Task: estimate the PBEsol ΔSCF on HSE06 geometries result for a Si atom (bonded to 4 O at 1.57 to 1.75 Å; 2.6 Å from the defect's centre; 1.1 Å into the amorphous SiO2 from the interface) at an O vacancy (charge +2; 1.9 Å into the amorphous SiO2 from the interface) in a stack of interface model of monoclinic HfO$_2$(001) on a-SiO$_2$ (remark: atoms' shifts narrowly missed their lab check; one small model of the interface; includes a wider rearrangement of the stack; the frozen core made Si's shifts 12% too large in test molecules).
Answer: Si 2p core-level shift relative to the same atom in the defect-free structure 1.21 eV, initial-state contribution to the Si 2p core-level shift relative to the same atom without the defect 1.32 eV and final-state component of the Si 2p CLS vs. the same atom in the defect-free cell -0.11 eV

Q: What does HSE06 ΔSCF on r²SCAN geometries give for bismuth at a substitutional site adjacent to indium at a substitutional site (Bi$_{\mathrm{Si}}$–In$_{\mathrm{Si}}$) in Si (charge 0, atom: Si with 3 Si at 2.33 Å and 1 In at 2.49 Å, 2.5 Å from the defect) (remark: such values missed their lab check; one k-point can split like atoms by about 0.3 eV; the frozen core may make Si's shifts 10 to 20% too large)?
A: The Si 2p core-level shift (CLS) referenced to the ideal bulk crystal is -0.50 eV.

Q: What does HSE06 ΔSCF give for a Si atom (bonded to 3 O at 1.63 to 1.65 Å and 1 Si at 2.38 Å; 2.2 Å from the defect's centre; 0.1 Å into the amorphous SiO2 from the interface) at a Si vacancy (charge 0; 2.0 Å into the Si0.75Ge0.25 from the interface) in a stack of SiO$_2$ on strained Si$_{0.75}$Ge$_{0.25}$(001) lattice-matched in plane to Si (remark: atoms' shifts narrowly missed their lab check; one small model of the interface; the alloy is an ordered stand-in; atoms move off their sites; the frozen core made Si's shifts 12% too large in test molecules; includes this model's interface dipole)?
A: The Si 2p CLS vs. the mean BE in the defect-free Si$_{0.75}$Ge$_{0.25}$ interior is 2.93 eV.

Task: estimate the HSE06 ΔSCF on r²SCAN geometries result for a lithium dopant on a gallium site adjacent to a silicon dopant on a gallium site (Li$_{\mathrm{Ga}}$–Si$_{\mathrm{Ga}}$) in GaN (charge -1, atom: Si with 4 N at 1.72 to 1.80 Å, part of the defect) (remark: such values missed their lab check; the frozen core may make Si's shifts 10 to 20% too large).
Answer: Si 2p core-level binding energy shift relative to substitutional Si on the Ga site in charge state +1 -1.03 eV

Task: estimate the PBEsol ΔSCF on r²SCAN geometries result for a scandium dopant on a silicon site (Sc$_{\mathrm{Si}}$) in 4H-SiC (4H polytype, charge -1, on the Si site with 4 C at 1.88 to 1.89 Å, atom: Si with 4 C at 1.82 to 1.90 Å, 3.1 Å from the defect) (remark: such values missed their lab check; the frozen core may make Si's shifts 10 to 20% too large).
Answer: Si 2p binding energy shift with respect to the corresponding site in the pristine bulk -0.49 eV and Si 2p core-level binding energy shift relative to the average over Si sites in the perfect crystal -0.51 eV

Q: What does PBEsol ΔSCF on HSE06 geometries give for a Si atom (bonded to 1 H at 1.51 Å, 1 O at 1.67 Å and 2 Si at 2.35 to 2.37 Å; bonded to the added H; 0.5 Å into the Si from the interface) at an O vacancy with added 2 H (charge 0; 0.2 Å into the Si from the interface) in a stack of Si(001)–Al$_2$O$_3$ interface (remark: atoms' shifts narrowly missed their lab check; one small model of the interface; includes a wider rearrangement of the stack; the frozen core made Si's shifts 12% too large in test molecules)?
A: The ΔE$_B$(Si 2p) referenced to the mean E$_B$ inside the Si without the defect is 1.05 eV, the initial-state contribution to the Si 2p core-level shift relative to the mean line position inside the defect-free Si is 0.68 eV and the core-hole relaxation contribution to the Si 2p photoelectron binding-energy shift, with zero at the mean line inside the defect-free silicon is 0.37 eV.

Task: estimate the HSE06 ΔSCF result for a Si atom (bonded to 1 H at 1.47 Å and 3 O at 1.62 to 1.63 Å; bonded to the added H; 2.6 Å into the amorphous SiO2 from the interface) at interstitial H (charge -1; 3.8 Å into the amorphous SiO2 from the interface) in a stack of a-Al$_2$O$_3$/a-SiO$_2$ stack (remark: atoms' shifts narrowly missed their lab check; one small model of the interface; atoms move off their sites; the frozen core made Si's shifts 12% too large in test molecules).
Answer: Si 2p BE shift (reference: mean peak position inside the amorphous SiO$_2$, defect absent) -1.30 eV

Task: estimate the r²SCAN ΔSCF on HSE06 geometries result for a Si atom (bonded to 3 O at 1.60 to 1.65 Å and 1 Cl at 2.01 Å; bonded to the added Cl; 4.6 Å into the amorphous SiO2 from the interface at the Si face (0001) of 4H-SiC) at a Si dangling bond (backed by three O) with added Cl (charge 0; 5.0 Å into the amorphous SiO2 from the interface at the Si face (0001) of 4H-SiC) in a stack of SiO$_2$ on the (0001) and (000-1) surfaces of 4H-SiC (remark: atoms' shifts narrowly missed their lab check; one small model of the interface; the frozen core made Si's shifts 12% too large in test molecules).
Answer: Si 2p core-level shift relative to the same atom in the defect-free structure 0.71 eV